Computed values

Formula  Symmetry  Case  Method  Result
KLa2Te3  P-3m1  -  r²SCAN  specific surface energy of the easiest face in its most favourable termination 0.39 J/m²; WF of the most easily formed facet in its most stable termination 0.95 eV
hexagonal LaPdGe  P63/mmc  element: Pd  r²SCAN  specific surface energy of the easiest face in its most favourable termination 0.98 J/m²
BaY4Ga5  Cmcm  -  r²SCAN+rVV10  specific surface energy of the easiest face in its most favourable termination 0.27 J/m²; WF of the most easily formed facet in its most stable termination 2.06 eV